DFT results

## amorphous indium gallium zinc oxide with an atomic ratio of In:Ga:Zn = 3:1:1, O atom (bonded to 3 In and 1 Zn at 1.98 to 2.22 Å), defect-free, quenched sample 8
HSE06 on r²SCAN geometries results
remark: such values missed their lab check; a learned potential made the glass; the sign means little, as η is near 1
quadrupole coupling C_Q of ¹⁷O: -1.01 MHz

## the third transition state in the aqueous cleavage of the Si-Ge bond of Si(GeH3)(OH)2-GeH3 (a cluster model of SiGe) by HF, 2 further explicit waters, etchant at 1 mol/L, associative path; at this point: 2 H transfers
ωB97M-V/SMD//B3LYP-D4 results
intrinsic atomic orbital charge on the central Si: 1.61 e
intrinsic atomic orbital charge on the leaving Ge: -0.22 e

## hydroxylated (0001) surface of hexagonal La2O3 with 10.0 OH groups per nm², O atom (bonded to C, and to 2 La of the surface) of intact adsorbed acetic acid, coverage 0.83 per nm²
HSE06 ΔSCF on r²SCAN+rVV10 geometries results
remark: not checked against measurements; one of several forms of this termination; the surface is metastable, as it has a lower form; at best metastable, as a reacted form is lower; a bond of the surface opens; a little less sure, as it converged slowly
core-level O 1s binding-energy shift (relative to O bonded to C in gaseous AcOH): -3.98 eV

## cobalt(30-32) slab (P63/mmc), unreconstructed, terrace ending in a close pair of planes, vicinal to (10-11), lowest-energy edge termination in PBEsol, whose least coordinated atom is Co with 8 neighbours
r²SCAN+rVV10 on rescaled PBEsol geometries results
remark: not checked against measurements
work function: 4.8 eV
lab value: Co (hcp, P63/mmc): work function = 5 eV

## interstitial oxygen near the Si2N2O/Si(001) heterointerface, 2.6 Å into the amorphous Si2N2O from interface 2, bonded to 3 Si at charge 0, bonded to 3 Si at charge -2
TASK results
remark: one site in one model; shallow levels aren't counted
stable charge across the gap of Si: 0.00 e

## anatase TiO2 with 1 La for Ti and 1 V for Ti in 16 formula units, lowest arrangement found, stress-free, space group P1, the ideal anatase cell's axes a ≤ b
r²SCAN+rVV10 results
remark: not checked against measurements
lattice constant a: 3.782 Å
lattice constant b: 3.785 Å
lattice constant c: 9.872 Å
volume per formula unit: 35.32 Å³
largest deviation of a cell angle from 90°: 0.3 degrees

## MoSi2 (I4/mmm), H migration by the interstitial mechanism, no tunneling, in the fastest direction, within the (001) plane
r²SCAN + harmonic transition-state theory results
remark: not checked against measurements
log10 of the diffusivity in m²/s (100 °C): -11.2
log10 of the diffusivity in m²/s (400 °C): -8.9
log10 of the diffusivity in m²/s (800 °C): -7.8
activation energy of diffusion (Arrhenius slope at 400 °C): 0.38 eV
log10 of the diffusion prefactor D0 in m²/s (400 °C): -6.0

## HfO2 (tetragonal, P42/nmc) with 3.12% of the anions replaced by S, stress-free, Hf32O62S2 cell
r²SCAN+rVV10 results
remark: the tetragonal cell is distorted, and is tetragonal only on average
density: 10.344 g/cm³
effective polar phonon frequency: 254 cm-1

## wurtzite GaN alloyed with Zn and Ge at 25% and 25% of the cation sites, respectively, stress-free, one quasi-random Ga24Zn12Ge12N48 cell
hybrid DFT (HSE06) results
remark: not checked against measurements
electromechanical coupling kt²: 1.2 %

## gaseous Ru(SiCl3)Cl3
PBE0-D3(BJ)//ωB97X-D3(BJ) results
energy of the triplet relative to the singlet: 3.8 kJ/mol

## HZO (Pc), strontium incorporated on the hafnium sublattice neighboring tantalum incorporated on the hafnium sublattice (SrHf–TaHf), polar orthorhombic phase, Hf and Zr in alternate (001) planes, charge 0, spin 1/2, about C1 symmetry, nucleus: Zr with 7 O at 2.01 to 2.33 Å, 2.1 Å from the atom with the most spin
hybrid DFT (HSE06) results
remark: this charge is never the stable one; the isotropic part is numerically unsure by about 3 MHz; the isotropic part lacks core polarization
principal ⁹¹Zr hyperfine value (smallest in size): 13.6 MHz
principal ⁹¹Zr hyperfine value (middle in size): 14.8 MHz
principal ⁹¹Zr hyperfine value (largest in size): 16.8 MHz

## amorphous In-Ga mixed oxide with a molar In-to-Ga ratio of 1:5, O atom (bonded to 3 Ga; 3.12 Å from the defect) at an O vacancy holding one H (charge +1; as H on metal; the missing O was bonded to 3 Ga; nearest metals Ga at 1.5 Å, Ga at 1.9 Å, Ga at 3.4 Å, Ga at 3.6 Å and Ga at 3.6 Å)
LAK on r²SCAN geometries results
remark: such values missed their lab check; a learned potential made the glass; includes a lasting rearrangement of the glass
quadrupole coupling C_Q of ¹⁷O: 6.76 MHz

## polar orthorhombic (Pca21) ZrO2 with Mg on 6.25% of the cation sites and compensating vacancies on 3.12% of the O sites, (001) film at 0% biaxial strain, one quasi-random Zr30Mg2O62 cell, uniform polarization reversal through the tetragonal structure
r²SCAN+rVV10 results
remark: the polar phase is strongly distorted
mean travel of the anions relative to the cations: 0.454 Å
effective charge of an anion over its travel: -1.98 e

## (001)-oriented SrVO3/P4mm-BaTiO3/SrVO3 heterostructure with VO2-terminated electrodes under short-circuit boundary conditions, 17 cation planes thick, ending in BaO, cubic perovskite SrVO3 strained to fit the film, abrupt single-domain model
self-consistent HSE06 on r²SCAN+rVV10 geometries results
remark: not checked against measurements; carriers spilled into the film in r2SCAN+rVV10, so barriers and fields reflect a pinned band edge, not the interface; a hybrid is unreliable in the metal
out-of-plane electric field in the film (negative if it opposes the polarization): -2.1 MV/cm

## amorphous indium gallium zinc oxide with an atomic ratio of In:Ga:Zn = 2:1:2, O atom (bonded to 1 In and 3 Zn; 3.33 Å from the defect) at an O vacancy (charge +2; the missing O was bonded to 2 In and 1 Ga; nearest metals Ga at 2.0 Å, In at 2.4 Å, In at 2.4 Å, Zn at 3.1 Å and Ga at 3.3 Å)
DFT (r2SCAN) results
remark: not checked against measurements; a learned potential made the glass; without the cell's charged background, about 0.2 eV higher per unit of positive charge; with the core hole its sign may differ
initial-state O 1s binding-energy shift (relative to its element's mean in the defect-free film): 0.71 eV
initial-state O 1s binding-energy shift (relative to the same atom without the defect): 0.28 eV

## amorphous In-Zn oxide (In:Zn = 1:1), hydroxyl's O at interstitial H (charge -1; with two electrons trapped on metals)
LAK on r²SCAN geometries results
remark: such values missed their lab check; a learned potential made the glass; most sites may ionize in a larger cell; some sites aren't minima in HSE06; most sites include a lasting rearrangement of the glass; most sites are probably less stable than at charge +1
size of the quadrupole coupling C_Q of ¹⁷O (mean over 30 sites): 5.46 MHz
size of the quadrupole coupling C_Q of ¹⁷O (lowest of 30 sites): 2.93 MHz
size of the quadrupole coupling C_Q of ¹⁷O (highest of 30 sites): 6.85 MHz
scatter (1σ) of the size of the quadrupole coupling C_Q of ¹⁷O (over 30 sites): 1.14 MHz
size of the quadrupole coupling C_Q of ¹⁷O (mean over the 4 sites where it's bonded to 2 In): 6.10 MHz
size of the quadrupole coupling C_Q of ¹⁷O (mean over the 8 sites where it's bonded to 2 In and 1 Zn): 4.99 MHz